Computed values

ωB97M-V//ωB97X-D3(BJ) run on gaseous Zr(NMe2), name: (dimethylamido)zirconium finished: Zr 4d character of the excess-electron orbital in the relaxed anion = 97 %, root-mean-square radius of the excess electron's orbital at the optimized anion geometry = 1.5 Å
ωB97M-V//ωB97X-D3(BJ) run on gaseous ZrCl(NH2)3, name: triamidochlorozirconium (remark: the ion is at best metastable) finished: Zr 4d character of the excess-electron orbital in the relaxed anion = 60 %, Zr 5s character of the excess-electron orbital in the relaxed anion = 26 %, N 2p character of the excess-electron orbital in the relaxed anion = 5 %, fraction of the relaxed anion's excess-electron orbital outside the occupied free-atom shells = 6 %, root-mean-square radius of the excess electron's orbital at the optimized anion geometry = 1.9 Å
ωB97M-V//ωB97X-D3(BJ) run on gaseous ZrCl3I, name: trichloroiodozirconium finished: Zr 4d character of the excess-electron orbital in the relaxed anion = 70 %, Cl 3p character of the excess-electron orbital in the relaxed anion = 11 %, I 5p character of the excess-electron orbital in the relaxed anion = 6 %, Zr 5s character of the excess-electron orbital in the relaxed anion = 4 %, fraction of the relaxed anion's excess-electron orbital outside the occupied free-atom shells = 9 %, root-mean-square radius of the excess electron's orbital at the optimized anion geometry = 1.7 Å
ωB97M-V//ωB97X-D3(BJ) run on gaseous Zr(NEt2)4, name: tetrakis(diethylamido)zirconium (remark: more diffuse functions might bind the anion more; the ion is at best metastable) finished: Zr 4d character of the excess-electron orbital in the relaxed anion = 88 %, root-mean-square radius of the excess electron's orbital at the optimized anion geometry = 1.7 Å
ωB97M-V//ωB97X-D3(BJ) run on gaseous ZrCpH, name: (cyclopentadienyl)hydridozirconium (remark: a ground state's spin is unsure) finished: Zr 4d character of the excess-electron orbital in the relaxed anion = 85 %, C 2p character of the excess-electron orbital in the relaxed anion = 13 %, root-mean-square radius of the excess electron's orbital at the optimized anion geometry = 1.8 Å
ωB97M-V//ωB97X-D3(BJ) run on gaseous ZrCl3(StBu), name: (tert-butanethiolato)trichlorozirconium finished: Zr 4d character of the excess-electron orbital in the relaxed anion = 73 %, Cl 3p character of the excess-electron orbital in the relaxed anion = 11 %, fraction of the relaxed anion's excess-electron orbital outside the occupied free-atom shells = 10 %, root-mean-square radius of the excess electron's orbital at the optimized anion geometry = 1.7 Å
ωB97M-V//ωB97X-D3(BJ) run on gaseous ZrPhCl3, name: trichloro(phenyl)zirconium finished: Zr 4d character of the excess-electron orbital in the relaxed anion = 71 %, C 2p character of the excess-electron orbital in the relaxed anion = 9 %, Cl 3p character of the excess-electron orbital in the relaxed anion = 9 %, Zr 5s character of the excess-electron orbital in the relaxed anion = 4 %, fraction of the relaxed anion's excess-electron orbital outside the occupied free-atom shells = 6 %, root-mean-square radius of the excess electron's orbital at the optimized anion geometry = 1.9 Å
ωB97M-V//ωB97X-D3(BJ) run on gaseous ZrF, name: zirconium monofluoride finished: Zr 4d character of the excess-electron orbital in the relaxed anion = 93 %, root-mean-square radius of the excess electron's orbital at the optimized anion geometry = 1.5 Å
ωB97M-V//ωB97X-D3(BJ) run on gaseous Zr(OiPr)4, name: tetraisopropoxozirconium (remark: the ion is at best metastable) finished: Zr 4d character of the excess-electron orbital in the relaxed anion = 62 %, Zr 5s character of the excess-electron orbital in the relaxed anion = 28 %, O 2p character of the excess-electron orbital in the relaxed anion = 5 %, root-mean-square radius of the excess electron's orbital at the optimized anion geometry = 1.9 Å
ωB97M-V//ωB97X-D3(BJ) run on gaseous ZrCl4(SMe2), name: tetrachloro(dimethyl sulfide)zirconium finished: Zr 4d character of the excess-electron orbital in the relaxed anion = 73 %, Cl 3p character of the excess-electron orbital in the relaxed anion = 15 %, fraction of the relaxed anion's excess-electron orbital outside the occupied free-atom shells = 11 %, root-mean-square radius of the excess electron's orbital at the optimized anion geometry = 1.7 Å
ωB97M-V//ωB97X-D3(BJ) run on gaseous Zr(SiMe3)Cl3, name: trichloro(trimethylsilyl)zirconium finished: Zr 4d character of the excess-electron orbital in the relaxed anion = 78 %, Cl 3p character of the excess-electron orbital in the relaxed anion = 10 %, fraction of the relaxed anion's excess-electron orbital outside the occupied free-atom shells = 7 %, root-mean-square radius of the excess electron's orbital at the optimized anion geometry = 1.7 Å
ωB97M-V//ωB97X-D3(BJ) run on gaseous Zr(NH2)(NMe2)2, name: amidobis(dimethylamido)zirconium finished: Zr 4d character of the excess-electron orbital in the relaxed anion = 50 %, Zr 5s character of the excess-electron orbital in the relaxed anion = 38 %, fraction of the relaxed anion's excess-electron orbital outside the occupied free-atom shells = 7 %, root-mean-square radius of the excess electron's orbital at the optimized anion geometry = 2.5 Å
ωB97M-V//ωB97X-D3(BJ) run on gaseous Zr(MeCp)2, name: bis(methylcyclopentadienyl)zirconium finished: Zr 4d character of the excess-electron orbital in the relaxed anion = 56 %, Zr 5s character of the excess-electron orbital in the relaxed anion = 19 %, C 2p character of the excess-electron orbital in the relaxed anion = 14 %, fraction of the relaxed anion's excess-electron orbital outside the occupied free-atom shells = 11 %, root-mean-square radius of the excess electron's orbital at the optimized anion geometry = 2.3 Å
ωB97M-V//ωB97X-D3(BJ) run on gaseous Zr(MeCp)2Me, name: methylbis(methylcyclopentadienyl)zirconium (remark: a ground state's spin is unsure) finished: Zr 4d character of the excess-electron orbital in the relaxed anion = 63 %, C 2p character of the excess-electron orbital in the relaxed anion = 24 %, Zr 5s character of the excess-electron orbital in the relaxed anion = 10 %, root-mean-square radius of the excess electron's orbital at the optimized anion geometry = 2.1 Å
ωB97M-V//ωB97X-D3(BJ) run on gaseous ZrCpCl3, name: trichloro(cyclopentadienyl)zirconium finished: Zr 4d character of the excess-electron orbital in the relaxed anion = 64 %, Cl 3p character of the excess-electron orbital in the relaxed anion = 14 %, C 2p character of the excess-electron orbital in the relaxed anion = 13 %, fraction of the relaxed anion's excess-electron orbital outside the occupied free-atom shells = 8 %, root-mean-square radius of the excess electron's orbital at the optimized anion geometry = 1.8 Å
ωB97M-V//ωB97X-D3(BJ) run on gaseous ZrCl3(NH2), name: amidotrichlorozirconium finished: Zr 4d character of the excess-electron orbital in the relaxed anion = 73 %, Cl 3p character of the excess-electron orbital in the relaxed anion = 11 %, Zr 5s character of the excess-electron orbital in the relaxed anion = 6 %, fraction of the relaxed anion's excess-electron orbital outside the occupied free-atom shells = 8 %, root-mean-square radius of the excess electron's orbital at the optimized anion geometry = 1.6 Å
ωB97M-V//ωB97X-D3(BJ) run on gaseous ZrOCl2, name: dichlorooxozirconium finished: Zr 4d character of the excess-electron orbital in the relaxed anion = 62 %, Zr 5s character of the excess-electron orbital in the relaxed anion = 34 %, root-mean-square radius of the excess electron's orbital at the optimized anion geometry = 1.8 Å
ωB97M-V//ωB97X-D3(BJ) run on gaseous Zr(NH2)2(NMe2), name: diamido(dimethylamido)zirconium finished: Zr 4d character of the excess-electron orbital in the relaxed anion = 46 %, Zr 5s character of the excess-electron orbital in the relaxed anion = 40 %, fraction of the relaxed anion's excess-electron orbital outside the occupied free-atom shells = 10 %, root-mean-square radius of the excess electron's orbital at the optimized anion geometry = 2.5 Å
ωB97M-V//ωB97X-D3(BJ) run on gaseous ZrF4(NHMe2), name: (dimethylamine)tetrafluorozirconium (remark: the ion is at best metastable) finished: Zr 4d character of the excess-electron orbital in the relaxed anion = 58 %, Zr 5s character of the excess-electron orbital in the relaxed anion = 23 %, F 2p character of the excess-electron orbital in the relaxed anion = 6 %, fraction of the relaxed anion's excess-electron orbital outside the occupied free-atom shells = 9 %, root-mean-square radius of the excess electron's orbital at the optimized anion geometry = 2.0 Å
ωB97M-V//ωB97X-D3(BJ) run on gaseous ZrCpH3, name: (cyclopentadienyl)trihydridozirconium finished: Zr 4d character of the excess-electron orbital in the relaxed anion = 81 %, C 2p character of the excess-electron orbital in the relaxed anion = 15 %, root-mean-square radius of the excess electron's orbital at the optimized anion geometry = 1.8 Å